Calculated properties

According to r2SCAN, the nonpolar Pbcn phase of Hf₀.₅Zr₀.₅O₂ with 6.25% cation-site Sc and 3.12% anion-site Cl substitution (zero external stress, random alloy modelled by one Hf₁₅Zr₁₅Sc₂O₆₂Cl₂ SQS) (remark: not checked against measurements) has a shortest cell edge in the pseudocubic setting of 4.969 angstrom, an intermediate pseudocubic lattice constant of 5.252 angstrom and a largest of the three pseudocubic cell lengths of 5.771 angstrom.

At the r2SCAN with a full core hole level, an O atom (neighbours Ga at 1.98 Å (which has 5 O), Ga at 2.03 Å (5 O), In at 2.22 Å (6 O), In at 2.24 Å (6 O)) in amorphous In-Ga oxide (In:Ga = 3:1) (defect-free, quenched sample 7, 1 eV broadening, energy scale calibrated to ZnO's measured peak) (remark: not checked against measurements; a learned potential made the glass) shows an O K-edge absorption intensity at the top of peak 1 of 3 (as a cross section) of 1.18 Mb, an oxygen K-edge photoabsorption cross section at peak 2 of 3 of 0.94 Mb and a maximum cross-section of the 3rd of 3 peaks in the O K-edge absorption spectrum of 0.65 Mb.

According to PBEsol on r2SCAN geometries, Ga_Al in OsAl [No. 221] (remark: not checked against measurements) has a solution energy of Ga relative to bulk Ga and bulk Al of 0.84 eV.

At the rev-vdW-DF2//r2SCAN+rVV10 level, MoF₆ on clean InP(110) (adsorbed as the whole molecule, 0.68 per square nanometre) (remark: the same calculation in r2SCAN+rVV10 missed its lab check) shows an E_ads (negative for stable adsorption) of -0.81 eV.

According to HSE06 ΔSCF, an O atom (bonded to 1 O at 1.46 Å, 1 Zn at 2.13 Å, 1 Ga at 2.25 Å and 1 In at 2.35 Å; bonded to the added O; 3.3 Å into the amorphous InGaZnO4 from the interface) at interstitial O (charge 0; 3.2 Å into the amorphous InGaZnO4 from the interface) in a stack of amorphous SiO₂ film on amorphous InGaZnO₄ (remark: atoms' shifts narrowly missed their lab check; one small model of the interface; includes a wider rearrangement of the stack) has a change in the same atom's O 1s binding energy on introducing the defect of 1.63 eV.

At the BEEF-vdW on rev-vdW-DF2 geometries level, an ordered monolayer of the carboxylic acid C13H23F3O2 (R-COOH → RCOO* + ½ H2, R = 12,12,12-trifluorododecyl) on pristine TiN(100) (grafting density 4.48 molecules/nm², 2 per simulation cell) (remark: this kind of calculation missed its lab check; such changes were mostly too negative) shows a coating-induced work function change of 1.73 eV.

At the BEEF-vdW on rev-vdW-DF2 geometries level, an ordered monolayer of the alcohol C12H26O (R-OH → RO* + ½ H2, R = dodecyl) on pristine RuAl(110) (grafting density 3.19 molecules/nm², 2 per simulation cell) (remark: not checked against measurements; r2SCAN+rVV10's magnetism here may be an artefact) shows a ΔE_rxn per molecule (vs uncoated surface + gas, negative if favourable) of -1.50 eV and a substrate work function before coating of 4.91 eV.

According to DD-PBE0 on HSE06 geometries, Znᵢ in Ge (at the measured lattice, charge +1, spin 1/2, about Td symmetry, nucleus: Ge with 4 Ge at 2.44 to 2.45 Å, 8.5 Å from the atom with the most spin, mean of 12 alike) (remark: probably depends on the cell's size) has a spin-up minus spin-down electron count in the atom's Voronoi cell of 0.004 electrons.

According to r2SCAN, an O atom (bonded to 3 Ga; 3.60 Å from the defect) at interstitial H (charge -1; as a hydroxyl; nearest metals Ga at 2.5 Å, Ga at 2.5 Å, Ga at 2.7 Å, Ga at 3.2 Å and Ga at 3.2 Å) in a-Ga₂O₃ (remark: such values missed their lab check; a learned potential made the glass; metals trap two of the electrons) has a ¹⁷O quadrupolar coupling constant C_Q of 6.14 MHz and an electric-field-gradient (EFG) asymmetry η of 0.39.

At the PBEsol on HSE06 geometries level, the Ti_Hf-Sn_Hf complex in monoclinic HfO₂ [No. 14] (charge -1, spin 1/2, about C1 symmetry, nucleus: O with 3 Hf at 2.11 to 2.22 Å and 1 Ti at 2.19 Å, 2.19 Å from the atom with the most spin) (remark: the sign means little, as η is near 1) shows a quadrupolar coupling constant χ of oxygen-17 of 0.67 MHz.

According to ωB97M-V/SMD//B3LYP-D4, the aqueous cleavage of the Ge-O bond of Ge(OH)3-OSiH3 (a cluster model of SiGe's oxide) by OH⁻ (4 further explicit waters, etchant at 1 mol/L, associative path) (remark: this method missed its lab check) has an electronic energy of the product complex relative to the isolated reactants of -92.6 kJ mol⁻¹.

At the rev-vdW-DF2 level, the band of the antisymmetric Si-C stretch of CH3 bonded to Si (mixed with the rock of CH3 bonded to Si; one mode per cell) at the reacting site before the step O-SiMe3* + ZnEt2 → O-ZnEt* + SiMe3Et (earlier: SiMe3(NMe2) binds at O-H and loses NMe2 as HNMe2) on hydroxylated α-cristobalite SiO₂(101) (single silanols, 4.9 OH/nm²) (cell area 1.6 nm²) shows a mean bond distance of the stretching bonds of 1.871 angstrom.

At the r2SCAN+rVV10 on rev-vdW-DF2 geometries level, an ordered monolayer of the thiol C12H26S (R-SH → RS* + H*, R = dodecyl, H* on a surface anion) on pristine MgO(100) (grafting density 4.55 molecules/nm², 2 per simulation cell) (remark: this kind of calculation missed its lab check; such changes were mostly too negative; protons moved, so the layer isn't quite the equation's product) shows a change in work function after coating, taken as the vacuum-level step with band bending neglected of 0.56 eV.

At the LAK on r2SCAN geometries level, an H atom (of a hydroxyl; nearest O at 0.968 and 2.14 Å; its O has Zn at 2.05 Å (which has 4 O), In at 2.16 Å (4 O)) at interstitial H (charge -1; as a hydroxyl; nearest metals Zn at 2.4 Å, Zn at 2.5 Å, In at 2.6 Å, Ga at 2.9 Å and Ga at 3.3 Å) in amorphous InGaZnO_x (In/Ga/Zn molar ratio 2/3/1) (remark: such values missed their lab check, which had only other elements; a learned potential made the glass; metals trap two of the electrons, and in HSE06 such forms are almost never as stable as charge +1; includes a lasting rearrangement of the glass) shows a ²H quadrupole coupling C_Q (eQV_zz/h) of 0.294 MHz and an electric-field-gradient (EFG) asymmetry η of 0.01.

According to rev-vdW-DF2, Ag substituted for one Si atom in the top plane of the Si-terminated C49-TiSi₂(021) surface (a < c < b axis convention) (remark: the real surface would probably be partly covered by its own adatoms) has an Ag height above the topmost atoms of the clean surface of 0.40 angstrom, an off-site displacement of Ag of 0.60 angstrom, a shortest d(Ag–Si) of 2.68 angstrom, a shortest d(Ag–Ti) of 2.80 angstrom, a partial charge on Ag from Bader analysis of -0.30 e and a greatest distance moved by a host atom of 0.12 angstrom.

According to r2SCAN, an O atom (bonded to 3 In and 1 Zn; 3.55 Å from the defect) at an O vacancy (charge 0; the missing O was bonded to 3 In; nearest metals In at 1.6 Å, In at 1.7 Å, In at 2.0 Å and In at 3.8 Å) in amorphous indium-zinc oxide (5:1 In:Zn) (remark: such values missed their lab check; a learned potential made the glass; the sign means little, as η is near 1) has a ¹⁷O quadrupolar coupling constant C_Q of -3.16 MHz and an electric-field-gradient (EFG) asymmetry η of 0.97.

According to r2SCAN+rVV10, a wurtzite-phase Al₀.₆₇Sc₀.₃₃N(0001) layer between two tungsten (110) contacts held at the same potential (8 cation planes thick, ordered alloy with zigzag chains of the rarer cation, bcc W strained to fit the film, abrupt single-domain model, with 1/3 N removed for each outermost cation at its top interface, at the bottom electrode) (remark: this method missed its lab check; includes any change in the interface's bonding) has a change in the interfacial barrier EC − EF on ferroelectric switching (P away from minus toward the electrode) of -0.49 eV and an effective charge-screening length l_eff of -0.020 angstrom.

At the PBEsol ΔSCF on r2SCAN+rVV10 geometries level, a surface Co atom (bonded to 9 Co, and to Cl and Mo of the adsorbate; 0.1 Å above the adsorbate-free surface's top heavy atom; one of 2 alike) beside the adsorbed product of the step MoCl3* → MoCl2* + Cl* (earlier: MoCl5 dissociates at its bond to Cl, then the fragment gives Cl to the face) on uncovered (0001) face of cobalt (adsorbed at an areal density of 1.19/nm²) (remark: its lab check passed, but had no case like this; the product may have lower forms; about the mean of a spin-split line) shows a ΔBE(Co 2p3/2) vs. the substrate peak of -0.16 eV.

At the ωB97M-V/SMD//B3LYP-D4 level, HCl-mediated Ga–O bond scission in the Ga₂O₃ model cluster GaCl₂(H₂O)-OGa(OH)₂(H₂O) in water (via initial addition of the incoming ligand to the metal, 1 M etchant as a preformed complex, 3 added explicit waters) (remark: this method missed its lab check; the metal has fewer neighbors than in many solids, so may react far more easily than its film; the metal may hold too few waters; ωB97M-V's barriers on metals are below measured ones; forms with a further bridge, which can be much lower, were left out) shows a Gibbs energy of activation at 25 °C taken as the largest increase from the reactants or any preceding minimum of 33.8 kJ mol⁻¹ and a base-10 logarithm of the per-bond Eyring rate in s⁻¹ at 25 °C and a pre-associated etchant concentration of 1 mol L⁻¹ of 6.9.

At the HSE06 on r2SCAN geometries level, an O atom (bonded to 1 Ga and 3 Zn; 3.19 Å from the defect) at an O vacancy with one H 3.0 Å away (charge -1; as H on metal; the missing O was bonded to 2 Ga and 2 Zn; the metals nearest to the vacant site are Ga at 1.1 Å, Ga at 1.7 Å, Zn at 2.5 Å, Ga at 3.2 Å and Zn at 3.4 Å) in amorphous gallium-zinc oxide (2:1 Ga:Zn) (remark: such values missed their lab check; a learned potential made the glass; metals trap two of the electrons; includes a lasting rearrangement of the glass) shows a ¹⁷O quadrupolar coupling constant C_Q of 3.81 MHz.

At the rev-vdW-DF2 level, CH₃* on I-precovered Mo(110), 6.2 I nm⁻² (surface cell area 1.12 nm²) shows a shortest interfacial C–Mo bond, adsorbate C to surface Mo of 2.24 angstrom and a longest C-H bond length in the adsorbate of 1.12 angstrom.

According to r2SCAN on HSE06 geometries, Cd_Ge in rutile GeO₂ [No. 136] (charge -1, spin 1/2, about D2h symmetry, nucleus: O with 3 Ge at 1.87 to 1.90 Å, 4.46 Å from the atom with the most spin, mean of 8 alike) (remark: in a test radical the isotropic part was over 25% off the all-electron value) has a ¹⁷O A_iso of -2.46 MHz and an A_dip(¹⁷O) (A∥ = A_iso + 2A_dip) of -2.78 MHz.

According to HSE06 on r2SCAN geometries, an In atom (bonded to 5 O at 2.03 to 2.37 Å) in amorphous In2O3 (defect-free, quenched sample 6) (remark: such values missed their lab check, which had only other elements; a learned potential made the glass) has a ¹¹⁵In quadrupolar coupling constant C_Q of -368 MHz.

According to r2SCAN, an O atom (bonded to 3 Ga; 3.29 Å from the defect) at an O vacancy holding one H (charge +1; as H on metal; the missing O was bonded to 3 Ga; nearest metals Ga at 1.6 Å, Ga at 1.9 Å, Ga at 2.3 Å, Ga at 3.2 Å and Ga at 3.6 Å) in amorphous gallium-zinc oxide (5:1 Ga:Zn) (remark: such values missed their lab check; a learned potential made the glass; includes a lasting rearrangement of the glass) has a ¹⁷O quadrupolar coupling constant C_Q of 5.40 MHz and an electric-field-gradient (EFG) asymmetry η of 0.40.